compound & symmetry & method & result \\
\hline
hexagonal Sr$_3$BeO$_3$Te & P6$_3$/mmc & HSE06 & calculated smallest valence-to-conduction band separation at the same k-point 3.68 eV \\
cubic LaRhSb & F-43m & r2SCAN & formation energy -0.97 eV atom⁻¹ \\